First-principles data

[r²SCAN+rVV10] amorphous SiO2 with a surface OH density of 4.1 nm⁻², etch step (*O)SiF3 + HCl(g) + NH3(g) → *OH + NH3(g) + SiClF3(g) (HCl breaking the last Si-O back bond, with NH3 as the proton's relay; once the site has reacted with 2 HF), reacting Si initially has nearest neighbors F at 1.56, 1.57 and 1.57 Å and O at 1.60 Å and loses its bond to the one at 1.60 Å, 1.45 nm² cell (remark: one patch of a glass that a learned potential made; one site of one small amorphous model; the surface is metastable, as it has a lower form): bond length d_O–H in the product for the bond formed in the reaction = 0.98 Å